Calculated properties

1. TiN(111), with a full layer of NH in the places of the next N versus methylated amorphous SiO2 (a model of SiOCH), with 2.8 Si-CH3 and 1.4 OH per nm², initial uptake of bis(ethylcyclopentadienyl)ruthenium after the inhibitor (dimethylamino)trimethylsilane (100 Pa; a layer with a one-molecule gap in each cell wherever it stays, which leaves SiOCH with none), precursor at 10 Pa: transition-state theory on r2SCAN+rVV10 (no better than guessing on published processes) (remark: this method missed its lab check on sticking probabilities; first steps on ideal surfaces, not a film's selectivity; one patch of a glass that a learned potential made; the limits are for a further step that takes 1 s or no time; the slab may have a lower form; this approach missed its lab check on selectivity; uptake on NH-covered TiN may be too low; uptake on SiOCH may be too high) lower limit of log10 of the uptake rate on NH-covered TiN over that on SiOCH (150 °C) -10.7, upper limit of log10 of the uptake rate on NH-covered TiN over that on SiOCH (150 °C) -6.8